compound & symmetry & theory & theoretical E$_g$ [eV] \\
\hline
tetragonal BaMoN$_2$ & P4/nmm & SCAN & 0.00 \\